Simulation summary

CdSnSi2O6 [C2/c], +2.4% biaxial strain in (001), no Poisson relaxation by r2SCAN -> mean distance to the nearest neighbour 1.758 Å, shortest distance from Cd to its first shell of neighbours 2.273 Å, longest distance from Cd to its first shell of neighbours 2.515 Å
VWS2Se2, nanosheet by PBEsol -> mean distance to the nearest neighbour 2.391 Å, height between the outermost atoms 3.144 Å, lattice constant a 3.214 Å, lattice constant b 5.584 Å, mean distance from the V site to its 6 nearest neighbours 2.408 Å
Bi2RuAlO6 [R3], lattice fixed to that of Bi2RuFeO6 by PBEsol -> mean distance to the nearest neighbour 2.048 Å, mean distance from the Al site to its 6 nearest neighbours 1.952 Å
Fe2CoNi [P-6m2], +2% biaxial strain in (11-20), no Poisson relaxation by PBEsol -> mean distance to the nearest neighbour 2.453 Å, shortest distance from Fe to its first shell of neighbours 2.453 Å, longest distance from Fe to its first shell of neighbours 2.538 Å
tin dioxide [P4_2/nmc] by PBE (remark: doubtful) -> mean distance to the nearest neighbour 2.050 Å, mean distance from the Sn site to its 4 nearest neighbours 2.050 Å
TiSn3S8, nanosheet by r2SCAN -> mean distance to the nearest neighbour 2.519 Å, height between the outermost atoms 2.951 Å, lattice constant a 3.609 Å, lattice constant b 12.61 Å, mean distance from the Ti site to its 6 nearest neighbours 2.470 Å
Ti4Ni4GeSi3 [Pm], [010]–[001] shear strain: +4.5% by PBEsol -> mean distance to the nearest neighbour 2.362 Å, shortest distance from Ni to its first shell of neighbours 2.247 Å, longest distance from Ni to its first shell of neighbours 2.973 Å
In3Ga4AlAs8 [Pm], +2% biaxial strain in the (001) plane, other dimensions held by PBE -> mean distance to the nearest neighbour 2.555 Å, shortest distance from In to its first shell of neighbours 2.656 Å, longest distance from In to its first shell of neighbours 2.695 Å
Ta2W3 [Fmmm], uniaxially strained by +2% along [100], zero transverse strain by PBEsol -> mean distance to the nearest neighbour 2.752 Å, shortest distance from Ta to its first shell of neighbours 2.795 Å, longest distance from Ta to its first shell of neighbours 3.295 Å
TiCoPtAl [P4mm], lattice fixed to that of TiRuPtAl by PBEsol -> mean distance to the nearest neighbour 2.614 Å, mean distance from the Co site to its 14 nearest neighbours 2.798 Å
SnSiGe2 [R3m], +3% biaxial strain in (0001), no Poisson relaxation by PBE -> mean distance to the nearest neighbour 2.529 Å, shortest distance from Ge to its first shell of neighbours 2.435 Å, longest distance from Ge to its first shell of neighbours 2.715 Å
Ti2IrPtSi4 [Pm], +1.5% shear strain between [010] and [100] by PBEsol -> mean distance to the nearest neighbour 2.393 Å, shortest distance from Ir to its first shell of neighbours 2.397 Å, longest distance from Ir to its first shell of neighbours 2.594 Å
Cs4CdPb3Br12 [Im-3m], +2.4% biaxial strain in (001), no Poisson relaxation by r2SCAN -> mean distance to the nearest neighbour 3.160 Å, shortest distance from Cs to its first shell of neighbours 4.179 Å, longest distance from Cs to its first shell of neighbours 4.230 Å
ZrNb7 [P2/m], -2.25% biaxial strain in (100), no Poisson relaxation by PBEsol -> mean distance to the nearest neighbour 2.745 Å, shortest distance from Nb to its first shell of neighbours 2.719 Å, longest distance from Nb to its first shell of neighbours 3.301 Å
Al2PAs [R3m], lattice fixed to that of Ga2PAs by PBE -> mean distance to the nearest neighbour 2.418 Å, mean distance from the Al site to its 4 nearest neighbours 2.436 Å
AuAg2Sn [Amm2], lattice fixed to that of AuCu2Sn by PBE -> mean distance to the nearest neighbour 2.757 Å, mean distance from the Ag site to its 12 nearest neighbours 2.864 Å